DFT results

## In6P3As2Sb [P3m1], -1% biaxial strain in the (0001) plane
DFT (PBEsol) results
total energy per atom referenced to zero strain: 2.073 meV/atom
average in-plane normal stress (+ tensile, − compressive): -1.206 GPa